DFT results

When L21 MnRh2Ge is calculated with r2SCAN, the mean density of states in a window of roughly ±0.2 eV centred on E_F is 0.291 states/eV per atom, the avg. Fermi velocity v_F is 5.674 10⁵ m/s, the spin polarization near the Fermi level is 68.57 % and the maximum local spin moment is 3.875 μ_B. When a Mo2N(11-20) slab (R-3m) (film 7.3 angstroms in thickness) is calculated with PBE, the mean density of states in a window of roughly ±0.2 eV centred on E_F is 0.901 states/eV per atom. When Au4Ag (Immm) is calculated with PBE+D3(BJ), the mean density of states in a window of roughly ±0.2 eV centred on E_F is 0.261 states/eV per atom. We ran r2SCAN+rVV10 on a ThCr2Si2-type BaRh2As2(101) slab (I4/mmm) (film 11.5 angstroms in thickness) and found that its mean density of states in a window of roughly ±0.2 eV centred on E_F is 0.471 states/eV per atom. We ran LDA on the (001) surface of rock-salt HfC (Fm-3m) (11.6 Å film) and found that its mean density of states in a window of roughly ±0.2 eV centred on E_F is 0.151 states/eV per atom. We ran PBEsol on a body-centered cubic Ta(110) slab (film 13.9 angstroms in thickness) and found that its mean density of states in a window of roughly ±0.2 eV centred on E_F is 1.276 states/eV per atom. We ran PBEsol on a FeNbO4(010) slab (Cmmm) (film 10.1 angstroms in thickness) (remark: not the ground state; doubtful) and found that its mean density of states in a window of roughly ±0.2 eV centred on E_F is 0.408 states/eV per atom. We ran PBEsol on the (111) surface of δ′-LiAl3 (Pm-3m) (4.6 Å film) (remark: doubtful) and found that its mean density of states in a window of roughly ±0.2 eV centred on E_F is 0.446 states/eV per atom. We ran r2SCAN on a VWCN(11-20) slab (R3m) (film 7.6 angstroms in thickness) and found that its mean density of states in a window of roughly ±0.2 eV centred on E_F is 0.557 states/eV per atom. We ran PBE on a Nb2Cr2CN(110) slab (P4mm) (film 6.4 angstroms in thickness) (remark: doubtful) and found that its mean density of states in a window of roughly ±0.2 eV centred on E_F is 0.632 states/eV per atom. When an Au3AgIn(11-20) slab (P3m1) (film 4.6 angstroms in thickness) is calculated with PBE (remark: doubtful), the mean density of states in a window of roughly ±0.2 eV centred on E_F is 0.276 states/eV per atom. When a thin film exposing the (001) face of LiAg (slab thickness of about 9 Å) is calculated with PBEsol (remark: doubtful), the mean density of states in a window of roughly ±0.2 eV centred on E_F is 0.271 states/eV per atom.